First-principles data

With RPBE, we obtain for the (001) surface of CaTi3Bi4 (space group Fmmm) an energy of adsorption of CO (GGA-RPBE) of -0.304 eV. Calculations on Ca2 Cr1 O4 (space group No. 61) with r2SCAN+U yield a maximum magnetic moment on an individual atom of 1.60 Bohr magnetons, a magnetization of 0.00 T and an E(lowest non-FM order) − E(FM) of -13 meV per magnetic atom. Calculations on Fe3 N1 Nb3 (space group No. 227) (no spin) with r2SCAN yield an atomic volume of 12.5 Å3/atom. With HSE06, we obtain for Ag1 In2 Sb1 Te2 (space group No. 8) a computed energy gap of 0.60 eV. With r2SCAN+rVV10, we obtain for the (0001) surface of GaAlO2 (space group R-3m) a surface energy σ of 1.07 J m-2. Calculations on the (001) face of Cu2 S1 Si1 Te3 Zn1 (space group No. 8) with r2SCAN (remark: may be polar) yield a surface energy σ of 0.77 J m-2. Calculations on Ge2 Li1 P3 (space group No. 36) with r2SCAN yield a modulus of rigidity of 34 GPa and a Young's modulus of 86 GPa. Calculations on Ge1 Ta2 (space group No. 62) with r2SCAN, Reuss's bound at 300 K yield a bulk modulus in the Reuss approximation at T = 300 K from the r2SCAN meta-GGA of 203.4 GPa.